{"compound": "ordered In0.5Al0.5P", "space_group": "P-4m2", "system": "F replacing P (F_P)", "method": "r2SCAN", "F–Al nearest-neighbour bond length for charge -2 [Å]": 1.71, "distance of the F atom from the lattice site, charge -2 [Å]": 1.13}